First-principles data

cubic TiPdNiAl (F-43m) by r2SCAN meta-GGA => unit-cell parameter a 6.045 Å
monoclinic ZrTaSn2Se8 (P2/m), isolated sheet, 2 layers thick by rVV10 (remark: doubtful: the cells may differ in a second way, such as a distortion that only some of them made, so their differences needn't come from the stated change) => work function 5.7 eV
Y2IrNi (Fm-3m), (110) surface, 9.5 Å film by HSE06 hybrid DFT => work function 3.3 eV
tetragonal Ti3NbMoAl3 (P4mm), substitutional Ge impurity at the Al site (Ge_{Al}) (next to 4 Al, 4 Nb and 4 Ti), 1/12 substitution by r2SCAN meta-GGA => unit-cell parameter a 3.832 Å, lattice parameter c 8.822 Å, ⟨dNN⟩ (dopant site, 12-fold coordination) 2.913 Å, change in cell volume per atom -0.170 %
(010)-oriented orthorhombic HgZn2O3 surface (Fdd2), 15.3 Å thick by HSE06 hybrid DFT => valence band maximum below the vacuum level 6.4 eV
(311)-oriented L12-ordered Fe3Pt surface, 6.6 Å thick by r2SCAN meta-GGA => DOS near EF (about ±0.2 eV) 0.819 states/eV per atom, spin polarisation in the vicinity of the Fermi level -67.71 %, largest atomic spin magnetic moment 3.271 μ_B
tetragonal MgZnO2 (P-42_1m), neutral vacant Zn site (Va_{Zn}) (site 1 of 2), 32-atom supercell, referenced to the pure elements by DFT (PBEsol) (remark: doubtful: the cell isn't fully relaxed) => formation energy 5.9 eV
orthorhombic Au6AgBi5In4 (Fmmm) by HISS => DOS near EF (about ±0.4 eV) 0.301 states/eV per atom
3R-silver indium oxide, substitutional Bi impurity at the Ag site (Bi_{Ag}), 1/7 substitution by MS0 => total spin magnetic moment of the cell 1.926 μ_B
VMo4 (R-3m), (0001) surface, 4.5 Å film by DFT (PBEsol) => γ_surf 3.4 J/m²
tetragonal TlInAl2Po4 (I422) by rMS-RPBEl => E_form -0.2 eV per atom
monoclinic Pt3Si, substitutional Fe impurity at the Pt site (Fe_{Pt}) (site 1 of 3), doped with 4.17% iron by HSE06 hybrid DFT => DOS near EF (about ±0.4 eV) 0.235 states/eV per atom, spin polarisation in the vicinity of the Fermi level -10.38 %, total spin magnetic moment of the cell 3.148 μ_B, largest atomic spin magnetic moment 3.409 μ_B
trigonal PtPbAsO6 (P312), neutral Pb interstitial (Pb_{i}), 27-atom supercell, referenced to the pure elements by DFT (PBEsol) => formation energy 0.7 eV
rhombohedral SiGe (R3m), neutral Si antisite on the Ge site (Si_{Ge}) (site 4 of 8), supercell of 48 atoms, under silicon-rich conditions by DFT (PBEsol) => formation energy 0.0 eV
SnSi5C3Ge3 (Pmm2) by MS-PBEl => DOS near EF (about ±0.4 eV) 0.079 states/eV per atom
orthorhombic V4Cr3Ru (Pmmm) by rMS-RPBEl => DOS near EF (about ±0.4 eV) 0.672 states/eV per atom
(11-20)-oriented hexagonal Mo2CSi surface (P-6m2), 4.4 Å thick by r2SCAN+SOC => γ_surf 2.5 J/m²
In5PAs2Sb2 (I-4m2), (100) surface, 4.4 Å film by HSE06 hybrid DFT => calculated lowest direct bandgap 1.518 eV
(100)-oriented tetragonal SrPd2P4 surface (I4/mmm), 10.3 Å thick by r2SCAN meta-GGA => DOS near EF (about ±0.2 eV) 0.146 states/eV per atom
tetragonal Hf2PtAl2 (P4/mbm), neutral Pt interstitial (Pt_{i}), 40-atom supercell by HSE06 hybrid DFT => DOS near EF (about ±0.4 eV) 0.210 states/eV per atom
(110)-oriented tetragonal Zn2SeTe surface (I-42d), 18.6 Å thick by HSE06 hybrid DFT => γ_surf 0.3 J/m²
hexagonal Zr6RuTeSe (P-6) by rMS-RPBEl => DOS near EF (about ±0.4 eV) 0.775 states/eV per atom, ΔH_mix relative to Zr6RuTe2 (P-62m) and Zr6RuSe2 (P-62m) -0.618 meV/atom
(100)-oriented tetragonal ZrIn2Ga surface (I4/mmm), 4.1 Å thick by r2SCAN meta-GGA (remark: doubtful) => DOS near EF (about ±0.2 eV) 0.827 states/eV per atom
rhombohedral boron nitride, substitutional O impurity at the N site (O_{N}), 1/32 substitution by r2SCAN meta-GGA (remark: doubtful: the moment doesn't fit the electron count, so bands are partly filled on this k-mesh) => total spin magnetic moment of the cell 0.723 μ_B, largest atomic spin magnetic moment 0.022 μ_B
(100)-oriented tetragonal LaTiAlGe2 surface (I-4m2), 6.1 Å thick by r2SCAN meta-GGA => average nearest-neighbor distance 2.690 Å, distance between the top and bottom atomic planes of the slab 4.469 Å, shortest interatomic distance 2.529 Å
monoclinic BaSrIn4O8 (Pm) by LDA (VWN) (remark: doubtful: it includes the strain energy of another functional's geometry) => ΔH_mix relative to BaIn2O4 (P21/m) and SrIn2O4 (P21/m) 6.016 meV/atom
Ag4Cu, (001) surface slab, thickness ≈ 9 Å, indexed as {111} in the underlying cubic cell, Li substituted for the outermost Ag by DFT (PBEsol) => DOS near EF (about ±0.2 eV) 0.315 states/eV per atom
(100)-oriented tetragonal Ir4Ni5 surface (I4/mmm), 7.8 Å thick by DFT (PBEsol) => net spin moment 0.3 μB per atom
hexagonal Zr3IrNi2Zn3 (P-62m), substitutional Mn impurity at the Ni site (Mn_{Ni}), 1/6 substitution by PET-OMat-S (machine-learned potential) => substitutional energy 1.2 eV
orthorhombic Cs3Li2Br5 (Imm2), neutral Li interstitial (Li_{i}), 30-atom supercell by DFT-LDA (remark: doubtful: the moment doesn't fit the electron count, so bands are partly filled on this k-mesh) => total spin magnetic moment of the cell 0.667 μ_B, largest atomic spin magnetic moment 0.041 μ_B
rhombohedral BaIrNiZn (R3m) by HSE06 hybrid DFT (remark: doubtful: it includes the strain energy of another functional's geometry) => E_form -0.2 eV per atom
YAsS (Pnma), (010) surface, 5.7 Å film by HSE06 hybrid DFT => calculated electronic band gap 0.0 eV